## Ti15VO24 (No. 1)
r2SCAN+U results
remark: not an altermagnet
current spin polarization P (maximized over direction): 0.00 %
largest altermagnetic splitting between spin-up and spin-down bands: 0.00 eV
mean altermagnetic band splitting: 0.000 eV

## DyV8O12 (No. 44)
r2SCAN+U results
current spin polarization P (maximized over direction): 0.00 %
largest altermagnetic splitting between spin-up and spin-down bands: 0.00 eV
mean altermagnetic band splitting: 0.000 eV

## DyV2O4 (No. 70)
r2SCAN+U results
current spin polarization P (maximized over direction): 0.00 %
largest altermagnetic splitting between spin-up and spin-down bands: 0.00 eV
mean altermagnetic band splitting: 0.000 eV
energy of the lowest non-altermagnetic order relative to the lowest altermagnetic order: -0.9 meV per magnetic atom

## AlOsO4 (No. 2)
r²SCAN results
remark: not an altermagnet
current spin polarization P (maximized over direction): 0.00 %
largest altermagnetic splitting between spin-up and spin-down bands: 0.00 eV
mean altermagnetic band splitting: 0.000 eV